{"formula": "gas-phase dissociation MoCp2Cl⁺ → MoCp2⁺ + Cl", "xc": "ωB97M-V//ωB97X-D3(BJ)", "remark": "not checked against measurements; a ground state's spin is unsure", "reaction energy for dissociation at 0 K [eV]": 3.07}
{"formula": "Ru(tmm)(CO) adsorbed on Ru(0001)", "case": "tmm: trimethylenemethane", "xc": "rev-vdW-DF2", "remark": "this method missed its lab check", "formation energy referenced to solid Ru and gas-phase CH₄, H₂O and H₂ [eV]": 4.25}
{"formula": "2H-WS₂:N (P63/mmc, [N] = 5.7×10²⁰ cm⁻³, 1.56% of S sites)", "case": "bulk layered crystal, periodic array of neutral dopants, at the undoped r2SCAN+rVV10 lattice", "xc": "r²SCAN on r²SCAN+rVV10 geometries", "remark": "not checked against measurements", "Δ(E_VBM − E_F) on switching on spin-orbit coupling for the pristine host in the rigid-band approximation (RBA) at the same p-type carrier density [eV]": -0.001}
{"formula": "3C-SiC", "case": "N atom occupying a C lattice site next to the C vacancy (N_C–V_C), 3C polytype, charge 0, spin 1/2, about Cs symmetry, nucleus: Si with 3 C at 1.87 to 1.92 Å and 1 Si at 2.64 Å, with the most spin, mean of 2 alike", "xc": "DD-PBE0 on HSE06 geometries", "spin density integrated over the atom's Voronoi cell [electrons]": 0.216}
{"formula": "amorphous InGaZnO4 (cooled at 270 K/ps)", "case": "Ga atom (neighbours O at 1.86, 1.91, 1.96 and 2.01 Å; H at 1.71 Å; nearest metal Ga at 3.01 Å; 1.71 Å from the defect) at an O vacancy holding one H (charge +1; as H on metal; the missing O was bonded to 2 In and 2 Ga; nearest metals Ga at 1.8 Å, In at 2.1 Å, Ga at 2.3 Å, In at 2.5 Å and In at 3.6 Å)", "xc": "HSE06 on r²SCAN geometries", "remark": "such values missed their lab check; a learned potential made the glass", "nuclear quadrupole coupling constant C_Q of ⁷¹Ga [MHz]": 15.5, "electric field gradient asymmetry parameter": 0.71}
{"formula": "O4 Si1 Zr1", "sg": "I4₁/amd, #141", "case": "P atom occupying a Zr lattice site (P_Zr)", "xc": "DD-RSH-CAM", "remark": "this method missed its lab check", "most positive stable charge state [e]": 1}
{"formula": "the aqueous cleavage of the Si-Cl bond of Si(SiH3)3-Cl (a cluster model of silicon after a halogen's etch) by F⁻", "case": "1 further explicit water, etchant at 1 mol/L, associative path", "xc": "PBE0-D3(BJ)/SMD//B3LYP-D4", "remark": "this method missed its lab check; rough, as its top isn't a saddle; with so few waters the separated reactants lie too high, so the etchant seems too reactive", "activation free energy at 25 °C (largest rise from the reactants or any earlier minimum) [kJ/mol]": 40.1, "log10(k_Eyring/s⁻¹) per bond at 25 °C with 1 mol/L etchant": 5.8}
{"formula": "antipolar Pbca phase of Hf₀.₅Zr₀.₅O₂ with 6.25% Ge substitution on the cation sublattice", "case": "clamped to the polar phase's (111) plane at -1% biaxial strain, in its own lowest orientation, one quasi-random Hf15Zr15Ge2O64 cell", "xc": "DFT-LDA", "remark": "not checked against measurements", "shortest axis of the pseudocubic unit cell [angstrom]": 4.950, "intermediate pseudocubic lattice constant [angstrom]": 4.987, "maximum pseudocubic lattice parameter [angstrom]": 5.169}
{"formula": "Ag1 Y1", "sg": "Pm3̄m, #221", "case": "r2SCAN structure", "xc": "r²SCAN", "⟨v_F⟩ [×10⁵ m/s]": 6.61}
{"formula": "the Rh vacancy on Si-terminated MnP-type RhSi(001)", "case": "ideal cut, lowest-energy termination", "xc": "GGA-PBEsol", "remark": "not checked against measurements; may depend on the cell's size; may not be converged with the cell's size; this ideal face wouldn't be stable in equilibrium", "effective formation energy E_f,eff at T = 300 °C, referenced to the stoichiometric bulk [eV]": -0.20}
{"formula": "*CH₃CHCH → *CH₂CHCH + *H on t-WSi₂(112) (tetragonal phase, Si-terminated)", "xc": "harmonic transition-state theory on r²SCAN+rVV10//rev-vdW-DF2", "remark": "the same calculation in rev-vdW-DF2 missed its lab check on barriers", "log10(k_f/s⁻¹) at 200 °C": 6.1, "log10(k_f/s⁻¹) at 300 °C": 7.1, "log10(k_f/s⁻¹) at 400 °C": 7.8, "log₁₀(k_−1/s⁻¹), reverse step, per site with θ = 1 for each reacting adsorbate, T = 300 °C": 3.3}
{"formula": "intermediate in the aqueous cleavage of the Ga-O bond of Ga(OH)2(H2O)-OSn(OH)3 (a cluster model of an oxide of In, Ga, Zn or Sn, such as IGZO or ITO) by HF2⁻", "case": "3 further explicit waters, etchant at 1 mol/L, a path on which the metal first binds the new group; at this point: with the bond whole and a new group other than water on the metal", "xc": "ωB97M-V/SMD//B3LYP-D4", "WBI(Ga–O_leaving)": 0.46, "IAO net charge q(Ga) of the central atom [e]": 1.35, "leaving O atom charge (IAO) [e]": -0.83, "Wiberg bond index (WBI) for the new Ga-F bond": 0.44}
{"formula": "gas-phase dissociation SnCl2(py) → SnCl2 + pyridine", "case": "py: pyridine", "xc": "B2GP-PLYP-D3(BJ)//ωB97X-D3(BJ)", "remark": "not checked against measurements", "bond dissociation energy at 0 K [eV]": 1.07}
{"formula": "SiHBr⁻ formation by electron attachment to gas-phase SiHClBr with loss of a neutral chlorine atom", "xc": "PBE0-D3(BJ)//ωB97X-D3(BJ)", "remark": "not checked against measurements", "0 K thermochemical limit for the reaction [eV]": 2.08}
{"formula": "polar orthorhombic (Pca21) Hf0.5Zr0.5O2 with Nd on 12.5% of the cation sites and compensating vacancies on 3.12% of the O sites", "case": "stress-free, one quasi-random Hf14Zr14Nd4O62 cell", "xc": "DFT-LDA", "remark": "not checked against measurements", "one third of the trace of the optical dielectric tensor": 5.19}
{"formula": "B2 RuAl", "sg": "Pm3̄m, #221", "case": "P atom occupying an Al lattice site (P_Al)", "xc": "GGA-PBEsol", "remark": "not checked against measurements", "one third of the trace of the isotropic elastic dipole tensor, Tr(P)/3 (positive if the defect expands the lattice) [eV]": -4.2}
{"formula": "isolated neutral F–Cd diatomic system", "case": "lowest electronic state found, relative to the separate atoms", "xc": "scalar-relativistic ωB97M-V", "remark": "not checked against measurements", "interatomic potential at 0.2 Å [eV]": 8071.3, "interatomic potential at 0.25 Å [eV]": 4975.5, "interatomic potential at 0.3 Å [eV]": 3251.9, "interatomic potential at 0.35 Å [eV]": 2244.9, "interatomic potential at 0.4 Å [eV]": 1615.1, "interatomic potential at 0.45 Å [eV]": 1180.7}
{"formula": "gas-phase dissociative electron attachment e⁻ + CF3OCF=CF2 → CF3O + C2F3⁻", "case": "parent molecule: perfluoro(methyl vinyl ether)", "xc": "CCSD(T)//ωB97X-D3(BJ)", "remark": "not checked against measurements", "0 K thermochemical limit for the reaction [eV]": 2.42}
{"formula": "Si(100)-(2×1), with one H on each dimer atom", "case": "reaction Si-H* + SiMe3Cl → Si-SiMe3* + HCl (ligand exchange on a hydrogen-ended surface), 1.18 nm² cell", "xc": "transition-state theory on rev-vdW-DF2//r²SCAN+rVV10", "remark": "not checked against measurements", "log₁₀ of the rate of crossing the barrier from the gas, per free site, in s⁻¹, at p = 1 Torr and T = 100 °C": -18.2, "log₁₀ of the rate of crossing the barrier from the gas, per free site, in s⁻¹, at p = 1 Torr and T = 200 °C": -14.1, "log₁₀ of the rate of crossing the barrier from the gas, per free site, in s⁻¹, at p = 1 Torr and T = 300 °C": -11.4, "log₁₀ of the rate of crossing the barrier from the gas, per free site, in s⁻¹, at p = 1 Torr and T = 400 °C": -9.5, "log10 k_ads→TS (k in s⁻¹) at 100 °C": -10.4, "log10 k_ads→TS (k in s⁻¹) at 200 °C": -5.6}
{"formula": "IrCl(CO)₂ + SiH₂Cl₂ → IrH(SiHCl₂)Cl(CO)₂ (gas phase, oxidative addition)", "xc": "ωB97X-D3(BJ)", "Hirshfeld charge of Ir in the first reactant [e]": 0.11, "bond distance d(Si–H) (reactant 2, reacting bond) [angstrom]": 1.47, "MBO(Si–H) for the reacting bond in the second reactant": 0.94, "Hirshfeld (stockholder) charge of silicon in the second reactant [e]": 0.35}
{"formula": "a parallel bilayer of MoSi2N4 midway between AbBcBbA BcCaCcB and AbBcBbA CaAbAaC stacking", "case": "sites lettered from the bottom, anions in capitals", "xc": "DFT-LDA", "remark": "not checked against measurements", "energy relative to AbBcBbA BcCaCcB stacking [meV per unit cell]": 9.74, "interlayer distance between facing atomic planes [angstrom]": 3.103}
{"formula": "monoclinic HfO₂", "case": "Cu interstitial (Cuᵢ), net spin 0 μB at charge +1 and 1 μB at charge 0", "xc": "r²SCAN", "remark": "one charge is never the lowest (negative U); the host also self-traps holes; from an extrapolated curve; such barriers missed their lab check, and real ones can be far lower", "Marcus barrier for hole capture in charge state 0 [eV]": 2.25}
{"formula": "substrate-free Hf₀.₅Zr₀.₅O₂ film with a thickness of 8 cation layers, cut parallel to the (101) plane of the polar Pca21 crystal", "case": "polar axis c, Hf and Zr in alternate planes, at +3% biaxial strain, with 1 × (OH⁻ added on the positive face and H⁺ added on the negative face) per 39 Å² cell", "xc": "PBEsol on r²SCAN+rVV10 geometries", "remark": "not checked against measurements; sensitive to the arrangement of H", "difference in vacuum energy level, positively poled face minus negatively poled face [eV]": 1.46}
{"formula": "gaseous TiCpCl3", "case": "name: trichloro(cyclopentadienyl)titanium", "xc": "PBE0-D3(BJ)//ωB97X-D3(BJ)", "remark": "not checked against measurements", "vertical IP [eV]": 9.52, "first adiabatic ionization energy [eV]": 9.18, "vertical first electron affinity [eV]": 1.66, "adiabatic electron affinity (EA_a) [eV]": 2.15, "anion VDE [eV]": 2.47}
{"formula": "ordered Ga₀.₁₂₅Al₀.₈₇₅N", "sg": "Cm, #8", "case": "Sn atom occupying a Ga lattice site (Sn_Ga), an ordered alloy", "xc": "HSE", "Sn–N nearest-neighbour bond length for charge -1 [angstrom]": 2.13, "Δr(Sn) from the lattice site, q = -1 [angstrom]": 0.07}
{"formula": "amorphous oxide of In and Zn in the atomic ratio 1:3", "case": "Zn atom (bonded to 4 O; 3.12 Å from the defect) at an O vacancy (charge 0; the missing O was bonded to 1 In and 3 Zn; nearest metals Zn at 1.8 Å, Zn at 1.8 Å, Zn at 1.8 Å, In at 2.2 Å and Zn at 3.1 Å)", "xc": "LAK on r²SCAN geometries", "remark": "such values missed their lab check; a learned potential made the glass; includes a lasting rearrangement of the glass", "QCC C_Q for Zn-67 [MHz]": 11.2}
{"formula": "isolated neutral Cl–Bi diatomic system", "case": "lowest electronic state found, relative to the separate atoms", "xc": "scalar-relativistic MP2", "remark": "not checked against measurements", "interatomic potential at 0.4 Å [eV]": 3880.1, "interatomic potential at 0.45 Å [eV]": 2767.7, "interatomic potential at 0.5 Å [eV]": 2026.9, "interatomic potential at 0.6 Å [eV]": 1165.1, "interatomic potential at 0.7 Å [eV]": 696.4, "interatomic potential at 0.8 Å [eV]": 426.1}
{"formula": "amorphous oxide of In and Ga in the atomic ratio 3:1", "case": "In atom (bonded to 4 O; to 5 O without the defect; 2.63 Å from the defect) at an O vacancy holding one H (charge +1; as H on metal; the missing O was bonded to 2 In and 1 Ga; nearest metals Ga at 1.8 Å, In at 2.6 Å, In at 2.6 Å, Ga at 2.9 Å and In at 3.6 Å)", "xc": "r²SCAN", "remark": "not checked against measurements; a learned potential made the glass; without the cell's charged background, about 0.2 eV higher per unit of positive charge; with the core hole its sign may differ", "initial-state chemical shift of the In 1s binding energy from its mean in the defect-free film [eV]": 0.21, "initial-state ΔBE(In 1s) vs. the same atom without the defect [eV]": -0.18}
{"formula": "WCl6 adsorbed on bare TiN(100)", "case": "coverage 0.86 per nm², reacted: split into WCl4 (on N and Ti) and 2 × Cl (on Ti), 2 W-Cl bonds opened", "xc": "vdW-DF2", "remark": "the same calculation in r2SCAN+rVV10 missed its lab check; other products may be lower", "reactive adsorption energy E_ads vs. gas-phase adsorbate (more negative = stronger binding) [eV]": -5.72}
{"formula": "gas-phase dissociative ionization e⁻ + TiCl(OMe)2 → Ti(OMe)2⁺ + Cl + 2 e⁻", "xc": "PBE0-D3(BJ)//ωB97X-D3(BJ)", "remark": "not checked against measurements", "0 K thermochemical limit for the reaction [eV]": 11.25}
{"formula": "Ru(acac)3 adsorbed on Ru/Si-terminated CsCl-type RuSi(110)", "case": "acac: acetylacetonate", "xc": "detailed balance with unit sticking on optB88-vdW//rev-vdW-DF2", "remark": "the same calculation in rev-vdW-DF2 missed its lab check on binding energies", "desorption rate constant at 200 °C, log10(k/s⁻¹)": 9.3, "desorption rate constant at 300 °C, log10(k/s⁻¹)": 11.7, "desorption rate constant at 400 °C, log10(k/s⁻¹)": 13.4}
{"formula": "MoO₂Cl₂* dissociation to MoO₂Cl* + Cl* on Zn/Mo(110) with 14.3 Zn atoms/nm²", "case": "1.12 nm² cell", "xc": "rev-vdW-DF2", "length of the breaking Mo-Cl bond in the transition state [angstrom]": 3.12, "imaginary frequency of the transition state (magnitude, rigid slab) [cm-1]": 69, "net adsorbate charge at the transition state from Bader analysis [e]": -1.10, "E_ZPE(TS) − E_ZPE(IS) [eV]": -0.01}